| compound | system | theory | remark | ΔEB^initial(Ge 2p) vs. the same atom without the defect [eV] |
|---|---|---|---|---|
| Si0.5Ge0.5 grown pseudomorphically on Si(001) | Ge atom (bonded to 1 Si at 2.43 Å and 2 Ge at 2.46 to 2.61 Å; 2.0 Å from the defect's centre; 4.9 Å into the Si0.5Ge0.5 from the interface) at a Si vacancy (charge -1; spin moment 1 μB; 3.5 Å into the Si0.5Ge0.5 from the interface) in a stack | PBEsol ΔSCF on HSE06 geometries | atoms' shifts narrowly missed their lab check; one small model of the interface | -0.11 |